At the r²SCAN level, monoclinic Zn3(AsO4)2 (space group P2_1/c, no. 14) shows an incompressibility of 103 GPa. At the r²SCAN level, orthorhombic AgBiPtS3 (space group P2_12_12_1, no. 19) shows an incompressibility of 43 GPa.